| Formula | Symmetry | Case | Functional | Remark | Result | experiment |
|---|---|---|---|---|---|---|
| D022 Al3Ta | I4/mmm, No. 139 | Mg_Al center (site 1 of 2), substituted fraction x = 1/27 | r2SCAN+rVV10 | - | density of states within about 0.4 eV of the Fermi level 0.188 states/eV per atom | - |
| orthorhombic Cu3Ni | Pmmn, No. 59 | (001) slab, thickness t = 8.6 Å | BEEF-vdW | - | work function 5.0 eV | - |
| rhombohedral Ag3NO3Se | R3c, No. 161 | Ge_O center, substituted fraction x = 1/12 | DD-r2SCANH | - | calculated widest gap near the Fermi level 1.851 eV; calculated gap between filled and empty levels 1.851 eV | - |
| monoclinic Sn3HgSbP | P2_1/m, No. 11 | (010) slab, thickness t = 7.9 Å | r²SCAN | - | work function 4.4 eV | - |
| orthorhombic Ni5Co3Nb4 | Amm2, No. 38 | - | GGA-PBEsol | - | density 9.413 g/cm³; mean distance to the nearest neighbour 2.476 Å; lattice constant a 7.726 Å; lattice constant b 4.699 Å; lattice constant c 8.182 Å; mean distance from Co to its 6 nearest neighbours 2.364 Å | - |
| Zn2CuRu | - | (110) slab, ≈8 Å thick, Cu → Pd substitution at the outermost Cu sites | AM05 | - | density of states within about 0.2 eV of the Fermi level 0.867 states/eV per atom | - |
| NaSO2Br | P21/m | - | HSE | - | electron effective mass 0.66 electron masses | - |
| Bi3InSe6 | P21/m | - | r²SCAN | - | formation energy -0.4 eV per atom | - |
| Mg2Pd5Ag2Au3 | C2/m | - | MS-PBEl | - | density of states within about 0.4 eV of the Fermi level 0.395 states/eV per atom | - |
| VS2 | Cmce | sheet, 2 layers | mBEEF | - | ionization energy 6.1 eV | - |
| tetragonal ZnCoZr2 | P4/mmm, No. 123 | Al_Zn center, substituted fraction x = 1/8 | r²SCAN | - | density of states within about 0.4 eV of the Fermi level 0.578 states/eV per atom; net spin moment of the cell 0.002 μB; largest spin moment on one atom 1.619 μB | - |
| tetragonal CuScMg2 | P4mm, No. 99 | - | rSCAN | - | formation energy -0.1 eV per atom | - |
| tetragonal SnZnCs2Te4 | I-42m, No. 121 | - | LDA | - | hole mass (harmonic mean over directions) 0.490 m_e | - |
| rhombohedral TiMgF6 | R-3, No. 148 | Zr_Ti center, substituted fraction x = 1/4 | r2SCAN+D3(BJ)-ATM | doubtful: it includes the strain energy of another functional's geometry | substitution energy -1.6 eV | - |
| monoclinic Pd2Pt5Mg | C2/m, No. 12 | Ag_Pd center, substituted fraction x = 1/8 | HSE12s | - | density of states within about 0.4 eV of the Fermi level 0.628 states/eV per atom | - |
| trigonal Ta3Ti3C4Si2 | P-3m1, No. 164 | - | optB88-vdW | - | density of states within about 0.4 eV of the Fermi level 0.351 states/eV per atom | - |
| orthorhombic Ag2TeSe4 | Pbam, No. 55 | Ta_Te center, substituted fraction x = 1/4 | GGA-PBEsol | - | substitution energy -2.2 eV | - |
| beta-TaLi3O4 | - | Ge_Ta center, substituted fraction x = 1/4 | r2SCAN+D3(BJ)-ATM | - | substitution energy 7.0 eV | - |
| rhombohedral AlMn3Sc2 | R-3m, No. 166 | neutral Vac_Al center, 24 atoms per supercell, pure elements as reference | r²SCAN | - | formation energy 3.0 eV | - |
| orthorhombic ordered SnSe0.25Te0.75 | Cmmm, No. 65 | - | r2SCAN+rVV10 | - | calculated gap between filled and empty levels 0.000 eV | - |
| hexagonal Cr2W2CN3 | P-6m2, No. 187 | - | PBEsol+DMFT | - | largest lasting moment of a d shell in the paramagnet 0.303 μB; largest instantaneous moment of a d shell 1.931 μB | - |
| triclinic In2Te3 | P1, No. 1 | freestanding sheet, 3 monolayers | LDA | doubtful: the gap is so narrow that the bands may be crossed or inverted | calculated band gap 0.0 eV | bulk In2Te3 (α, F-43m): band gap 1.2 eV (0 K) |
| triclinic SnVSe4 | P-1, No. 2 | - | rVV10 | doubtful: it relaxed to a cell whose proportions differ from the given one's by over 8% | density of states within about 0.4 eV of the Fermi level 0.686 states/eV per atom; spin polarisation near the Fermi level 40.28 %; shear modulus (Hill average) 16.90 GPa; Young's modulus (Hill average) 44.46 GPa; largest spin moment on one atom 0.934 μB; Poisson's ratio (Hill average) 0.315 | - |
| triclinic Al2Ga2HgMgS6Se2 | P1, No. 1 | - | WC | doubtful: it includes the strain energy of another functional's geometry | energy of mixing from HgGaAlS3Se and MgGaAlS3Se in the P1 structure -0.577 meV/atom | - |
| orthorhombic CrCoAs2 | Pmn2_1, No. 31 | (100) slab, thickness t = 6.9 Å | r²SCAN | - | magnetic moment 0.9 μB per atom | - |
| tetragonal SnTiSc2N | P4/mmm, No. 123 | La_Sc center, substituted fraction x = 1/12 | GGA-PBEsol | - | substitution energy 1.5 eV | - |
| monoclinic Ga3AuRh | C2/m, No. 12 | (110) slab, thickness t = 4.4 Å | GGA-PBEsol | doubtful: the cells may differ in a second way, such as a distortion that only some of them made, so their differences needn't come from the stated change | surface energy 1.0 J/m² | - |
| trigonal Zn2Ni3Zr | P-3m1, No. 164 | - | MACE-MPA-0 (machine-learned potential) | - | volume 14 Å³ per atom | - |
| monoclinic WP2 | - | Nb_W center, substituted fraction x = 1/12 | HISS | - | density of states within about 0.4 eV of the Fermi level 0.216 states/eV per atom | - |
| CaH2F4 | Fddd | (010) surface, 10.1 Å film | LDA | - | electron affinity 2.0 eV | - |
| rhombohedral Mo2W3Nb2 | R-3m, No. 166 | neutral W_Nb center, 28 atoms per supercell, pure elements as reference | r²SCAN | - | formation energy 0.3 eV | - |
| Sn3GeS4Se4 | Pm | - | PET-OMat-S+D3(BJ) (machine-learned potential) | - | formation energy -0.4 eV per atom | - |